Calculated properties

r2SCAN shifted to the HSE06 gap run on NaCuCdF₆ in P3̄1c, #163 finished: static refractive index n(0) = 1.57, high-frequency dielectric constant = 2.47, index of refraction n for 589 nm light = 1.61, long-wavelength Δn = 0.050, birefringence at a wavelength of 589 nm = 0.058, V-number = 22